* PtHfS2Se2 in P2/m: HSEsol calculated energy gap 1.01 eV
* LuLi2 in Fd-3m: GGA-PBEsol calculated energy gap 0.00 eV
* SnPb3Se4 in P4/mmm: GGA-PBE calculated energy gap 0.00 eV
* SiGe in P21/m, -2% biaxial strain in the (001) plane: r²SCAN calculated energy gap 0.38 eV; vs measured: Si0.5Ge0.5 (alloy, amorphous): optical gap = 1.45 eV (film, hydrogenated a-Si,Ge:H, about 50 at.% Ge, glow discharge, Tauc plot)